Computed values

compound, space group, system, functional, remark, net μ_spin per cell [Bohr magnetons], maximum local spin moment [Bohr magnetons]
Na2TlInS4, P2/m, "neutral Na vacancy (site 2 of 2), 32-atom cell", CAM-B3LYP, -, 1, 0.112
ordered W0.75Mo0.25S0.5Se1.5, Cm, "neutral sulfur antisite on the tungsten site (S_W) (next to 6 Se), supercell of 24 atoms", r²SCAN+D3(BJ)-ATM, doubtful, 0.166, 0.067